Computed values

Sr2AgCuS2F2 (P-4m2) by PBEsol -> k (193 nm) 1.441
ordered Sn0.5Ge0.5Se (Pmn2_1), +0.5% [100] uniaxial strain by GW (G0W0 from PBEsol) -> theoretical lowest direct bandgap 1.201 eV